Simulation summary

According to PBEsol ΔSCF on HSE06 geometries, a Si atom (bonded to 1 H at 1.48 Å, 2 O at 1.64 to 1.65 Å and 1 Si at 2.45 Å; 0.9 Å into the amorphous SiO2 from the interface) in a stack of (001)Si/SiO2 structure (model no. 2) (remark: atoms' shifts narrowly missed their lab check; one small model of the interface; the frozen core made Si's shifts 12% too large in test molecules; includes this model's interface dipole) has a Si 2p binding energy shift relative to the average inside the Si layer of 2.13 eV, an initial-state component of the Si 2p chemical shift from the mean peak position inside the silicon of 1.00 eV and a final-state (relaxation) component of the Si 2p chemical shift referenced to the mean peak position inside the silicon of 1.13 eV.
At the r2SCAN ΔSCF on HSE06 geometries level, a Si atom (bonded to 3 C at 1.89 to 1.90 Å and 1 Si at 2.45 Å; 1.5 Å from the defect's centre; 0.7 Å into the 4H-SiC from the interface at the Si face (0001) of 4H-SiC) at an O vacancy (charge 0; 0.9 Å into the amorphous SiO2 from the interface at the Si face (0001) of 4H-SiC) in a stack of nitrided SiO2 on the (0001) and (000-1) faces of 4H-SiC (remark: atoms' shifts narrowly missed their lab check; one small model of the interface; the frozen core made Si's shifts 12% too large in test molecules) shows a Si 2p core-level shift relative to the mean binding energy inside defect-free 4H-SiC of -0.26 eV.
At the PBEsol ΔSCF on r2SCAN geometries level, the B(Si)-Ge(Si) complex in Si-I (charge -1, atom: Si with 1 B at 2.07 Å and 3 Si at 2.38 to 2.39 Å, 2.1 Å from the defect) (remark: such values missed their lab check; one k-point can split like atoms by about 0.3 eV; the frozen core may make Si's shifts 10 to 20% too large) shows a Si 2p binding energy shift with respect to the pristine bulk of -0.30 eV.